DFT results

Crystal, Symmetry, Case, Functional, Remark, Result
TiRu, "Pm3̄m, cubic", on the lattice of TiCo, PBE, -, DOS within ~0.2 eV of EF 0.264 states/eV per atom; average electron speed at the Fermi level 7.392 10⁵ m/s
LiCuInS₃, "Imm2, orthorhombic", -, revPBE+D3(BJ), -, DOS within ~0.2 eV of EF 0.364 states/eV per atom
Bi₂MnAlO₆, "Amm2, orthorhombic", -, PBE, doubtful, DOS within ~0.2 eV of EF 0.092 states/eV per atom; spin polarization around the Fermi energy 89.37 %
La₃TiO₆, "P6̄2m, hexagonal", -, PBEsol, -, DOS within ~0.2 eV of EF 0.430 states/eV per atom; spin polarization around the Fermi energy 74.54 %; maximum spin magnetic moment on a single atom 0.452 Bohr magnetons
cubic dimagnesium stannide, -, at 2 GPa, PBEsol, -, DOS within ~0.2 eV of EF 0.060 states/eV per atom
rock-salt SnSb, Fm-3m, -0.5% uniaxial strain along [001], r2SCAN, -, "DOS within ~0.2 eV of EF 0.386 states/eV per atom; average electron speed at the Fermi level 14.47 10⁵ m/s; E_strained − E_unstrained 0.276 meV/atom; uniaxial stress (+ tensile, − compressive) -0.644 GPa"
Hf₅C₂N₃, "I4/mmm, tetragonal", +1.2% uniaxial strain along [001], PBEsol, -, "DOS within ~0.2 eV of EF 0.236 states/eV per atom; E_strained − E_unstrained 2.818 meV/atom; uniaxial stress (+ tensile, − compressive) 6.491 GPa"
211 MAX phase Zr₂CAl, -, -, r2SCAN, -, DOS within ~0.2 eV of EF 0.305 states/eV per atom; Voigt–Reuss–Hill shear modulus 98.59 GPa; Young's modulus E in the Hill approximation 236.4 GPa; C11 274.0 GPa; C12 65.35 GPa; C13 65.55 GPa
WSiC2, P3m1, "+1% biaxial strain in the (0001) plane, other dimensions held", LDA, "doubtful: the average over energy may be far from the value at the Fermi level itself, and can even change the other way", DOS within ~0.2 eV of EF 0.358 states/eV per atom
HfWMo₂N₄, "P3m1, trigonal", -, MS2, -, DOS within ~0.2 eV of EF 0.352 states/eV per atom
MoAs₂ (molybdenum diarsenide), "C2/m, monoclinic", -, PBE, -, DOS within ~0.2 eV of EF 0.359 states/eV per atom
Sr₂RuSnO₆, "P4/mmm, tetragonal", at 5 GPa, WC, -, DOS within ~0.2 eV of EF 0.455 states/eV per atom; spin polarization around the Fermi energy -6.75 %; maximum spin magnetic moment on a single atom 0.328 Bohr magnetons
TiTa3Nb2C3, Cm, +1% biaxial strain in the (001) plane, PBEsol, -, DOS within ~0.2 eV of EF 0.381 states/eV per atom; E_strained − E_unstrained 3.624 meV/atom; mean in-plane normal stress in the tension-positive convention 4.293 GPa
AlSb (aluminium antimonide), "Pmmn, orthorhombic", +0.8% biaxial strain in the (100) plane, r2SCAN, doubtful, DOS within ~0.2 eV of EF 0.516 states/eV per atom; average electron speed at the Fermi level 7.232 10⁵ m/s; E_strained − E_unstrained 0.715 meV/atom; mean in-plane normal stress in the tension-positive convention 0.754 GPa
SrCaAl₂O₆, "P4/mmm, tetragonal", +1.5% uniaxial strain along [001], PBE, -, "DOS within ~0.2 eV of EF 0.645 states/eV per atom; E_strained − E_unstrained 1.594 meV/atom; uniaxial stress (+ tensile, − compressive) 3.111 GPa"
LuLaTe₆, -, "2D sheet, -1.5% biaxial strain in its plane", vdW-DF-C09, -, DOS within ~0.2 eV of EF 0.231 states/eV per atom